[r2SCAN+U] Ti₄Fe₃CaO₁₂ [Im3̄, no. 204]: average net Bader charge per Ca atom = 1.62 e, average net Bader charge per Fe atom = 1.49 e, average net Bader charge per Ti atom = 2.39 e, average net Bader charge per O atom = -1.30 e
[r²SCAN] Fe5Ir [Cmmm]: average net Bader charge per Fe atom = 0.25 e, average net Bader charge per Ir atom = -1.23 e
[r²SCAN] ZnFe₅Sc₂B₂ [P4/mbm, no. 127]: average net Bader charge per Sc atom = 1.49 e, average net Bader charge per Fe atom = -0.15 e, average net Bader charge per Zn atom = -0.31 e, average net Bader charge per B atom = -0.96 e
[r²SCAN] La6Au3N [P21/c]: average net Bader charge per La atom = 1.20 e, average net Bader charge per Au atom = -1.79 e, average net Bader charge per N atom = -1.86 e
[r²SCAN] Pt₂Mo [Cmcm, no. 63]: average net Bader charge per Mo atom = 1.10 e, average net Bader charge per Pt atom = -0.55 e
[r2SCAN+rVV10] C₂H₂K₂N₈O₅ [Pnna, no. 52]: average net Bader charge per K atom = 0.89 e, average net Bader charge per C atom = 1.50 e, average net Bader charge per O atom = -0.71 e, average net Bader charge per N atom = -0.31 e, average net Bader charge per H atom = 0.61 e
[r²SCAN] Ag₅IrSc₆ [Immm, no. 71]: average net Bader charge per Sc atom = 1.56 e, average net Bader charge per Ir atom = -2.50 e, average net Bader charge per Ag atom = -1.37 e
[r2SCAN+rVV10] KP₅ [Pmc2₁, no. 26]: average net Bader charge per K atom = 0.81 e, average net Bader charge per P atom = -0.16 e
[r2SCAN+rVV10] NaBa4P3O [I4/mcm]: average net Bader charge per Na atom = 0.80 e, average net Bader charge per Ba atom = 1.31 e, average net Bader charge per P atom = -1.54 e, average net Bader charge per O atom = -1.43 e
[r2SCAN+U+rVV10] NiCu₂Tl₃Br₉ [P3̄m1, no. 164]: average net Bader charge per Tl atom = 0.75 e, average net Bader charge per Cu atom = 0.75 e, average net Bader charge per Ni atom = 0.98 e, average net Bader charge per Br atom = -0.53 e
[r²SCAN] Zn₄Sr₃ [Cmcm, no. 63]: average net Bader charge per Sr atom = 1.23 e, average net Bader charge per Zn atom = -0.92 e
[r2SCAN+U+rVV10] In₂MnCdCl₆ [R3̄, no. 148]: average net Bader charge per Cd atom = 1.24 e, average net Bader charge per Mn atom = 1.47 e, average net Bader charge per In atom = 0.83 e, average net Bader charge per Cl atom = -0.73 e
[r²SCAN] BiAuAg₂ [Cmcm, no. 63]: average net Bader charge per Ag atom = 0.07 e, average net Bader charge per Au atom = -0.45 e, average net Bader charge per Bi atom = 0.30 e
[r²SCAN] In₁₁Ba₃ [Immm, no. 71]: average net Bader charge per Ba atom = 1.20 e, average net Bader charge per In atom = -0.33 e
[r²SCAN] MgZnO2 [Pna21]: average net Bader charge per Mg atom = 1.73 e, average net Bader charge per Zn atom = 1.26 e, average net Bader charge per O atom = -1.50 e
[r²SCAN] NbCoNi2 [P4/mmm]: average net Bader charge per Nb atom = 1.24 e, average net Bader charge per Co atom = -0.40 e, average net Bader charge per Ni atom = -0.42 e
[r²SCAN] Al₄Pd₂Ca [P4₂/mnm, no. 136]: average net Bader charge per Ca atom = 1.40 e, average net Bader charge per Pd atom = -2.90 e, average net Bader charge per Al atom = 1.10 e
[r2SCAN+U] PtCuNaO₄ [C2/m, no. 12]: average net Bader charge per Na atom = 0.88 e, average net Bader charge per Cu atom = 1.24 e, average net Bader charge per Pt atom = 1.71 e, average net Bader charge per O atom = -0.96 e
[r²SCAN] ReZn₂LiN₄ [Pmn2₁, no. 31]: average net Bader charge per Li atom = 0.89 e, average net Bader charge per Zn atom = 1.19 e, average net Bader charge per Re atom = 2.34 e, average net Bader charge per N atom = -1.40 e
[r²SCAN] CuNi₂Hf₃ [Cmmm, no. 65]: average net Bader charge per Hf atom = 1.37 e, average net Bader charge per Ni atom = -1.45 e, average net Bader charge per Cu atom = -1.21 e
[r²SCAN] K₂PtC₄N₄Br₂ [P2₁/c, no. 14]: average net Bader charge per K atom = 0.89 e, average net Bader charge per Pt atom = 0.93 e, average net Bader charge per C atom = 0.89 e, average net Bader charge per N atom = -1.41 e, average net Bader charge per Br atom = -0.32 e
[r²SCAN] Ir₂TcW [Cmcm, no. 63]: average net Bader charge per W atom = 1.10 e, average net Bader charge per Tc atom = 0.35 e, average net Bader charge per Ir atom = -0.73 e
[r²SCAN] Pt₆Pd₂LaCaB₂ [P6/mmm, no. 191]: average net Bader charge per Ca atom = 1.46 e, average net Bader charge per La atom = 1.74 e, average net Bader charge per Pd atom = -0.29 e, average net Bader charge per Pt atom = -0.56 e, average net Bader charge per B atom = 0.37 e
[r2SCAN+rVV10] Sr₁₂As₆N [R3̄, no. 148]: average net Bader charge per Sr atom = 1.30 e, average net Bader charge per As atom = -2.12 e, average net Bader charge per N atom = -2.57 e
[r²SCAN] Y₈Ge₅S [I4̄, no. 82]: average net Bader charge per Y atom = 1.58 e, average net Bader charge per Ge atom = -2.20 e, average net Bader charge per S atom = -1.63 e
[r2SCAN+U] UBaK₂I₈ [P2/m, no. 10]: average net Bader charge per K atom = 0.85 e, average net Bader charge per Ba atom = 1.54 e, average net Bader charge per U atom = 2.06 e, average net Bader charge per I atom = -0.66 e
[r2SCAN+rVV10] CsGeBrF₂ [P2₁/m, no. 11]: average net Bader charge per Cs atom = 0.90 e, average net Bader charge per Ge atom = 1.32 e, average net Bader charge per Br atom = -0.65 e, average net Bader charge per F atom = -0.78 e
[r²SCAN] In₂Ag₈Mg [C2/m, no. 12]: average net Bader charge per Mg atom = 1.57 e, average net Bader charge per Ag atom = -0.28 e, average net Bader charge per In atom = 0.35 e
[r2SCAN+U] NpIn₃Br₆ [P2₁/c, no. 14]: average net Bader charge per In atom = 0.76 e, average net Bader charge per Np atom = 1.98 e, average net Bader charge per Br atom = -0.71 e
[r²SCAN] Ti4BBi2 [I4/m]: average net Bader charge per Ti atom = 1.04 e, average net Bader charge per B atom = -1.79 e, average net Bader charge per Bi atom = -1.19 e
[r²SCAN] CaBi₂O₆Te [R3, no. 146]: average net Bader charge per Ca atom = 1.61 e, average net Bader charge per Bi atom = 1.90 e, average net Bader charge per Te atom = 2.34 e, average net Bader charge per O atom = -1.29 e
[r²SCAN] Au6Zn8Sn [R-3]: average net Bader charge per Au atom = -0.84 e, average net Bader charge per Zn atom = 0.55 e, average net Bader charge per Sn atom = 0.63 e